Calculated properties

germanium, indium at a substitutional site complexed with sulfur at a substitutional site, lowest-energy configuration for each charge state
functional: DD-r2SCAN
trap level E<sub>t</sub> − E<sub>v</sub> (0/+): 0.39 eV
rate of change with pressure of E<sub>T</sub> − E<sub>V</sub> for the (+1/0) level: 17 meV/GPa
pressure dependence of the (+1/0) level depth below E<sub>C</sub>, d(E<sub>C</sub> − E<sub>T</sub>)/dP: 31 meV/GPa